First-principles data

We ran RPBE on SrTi2Bi2O(0 0 1) surface (No. 123) and found that its ΔE_H (RPBE) is -0.24 eV.
When MgGa2GeN4 (Pmn21) is calculated with DFT-HSE06, the calculated energy band gap is 3.7 eV.